DFT results

Compound  Space group  Method  Volume per atom [Å^3/atom]
orthorhombic FePdNi  Imm2  PBEsol  12.2
monoclinic Li<sub>2</sub>HfO<sub>3</sub> (lithium hafnate)  C2/c  MACE-MPA-0+D3(BJ) (machine-learned potential)  9.8